Calculations on Ga2InAsSb2 (space group Imm2) (+4.5% uniaxial strain along [001], other dimensions held) with DFT-PBEsol yield a lowest zone-center optical phonon frequency (negative if imaginary) of 45.14 cm^-1.

With BEEF-vdW, we obtain for InPd5Sb (space group P4/mmm) an electronic density of states near the Fermi level (within about 0.2 eV) of 0.222 states/eV per atom.